Computed values

[hybrid DFT (HSE06)] trigonal CsCdMn2Br8 in P-3, No. 147: calculated band gap = 0.00 eV